DFT results

Within r2SCAN on r2SCAN+rVV10 geometries, a substrate-free ultrathin film of anatase-type TiO$_2$ (parent space group I41/amd, (101) orientation, 6 cation layers) (2×1 lateral cell (39 Å²), no adsorbates, 2 substitutional Nd at Ti sites and 1 V_O, dopants in the subsurface cation layer) (remark: not checked against measurements; includes a move of the O vacancy to the surface) is found to have a solution energy (taking up hexagonal Nd2O3 and giving off rutile TiO2) of 0.561 eV per Nd and a ΔE$_{vac}$(doped) − ΔE$_{vac}$(undoped) with ΔE$_{vac}$ taken as dopant-side face minus far face of -0.25 eV.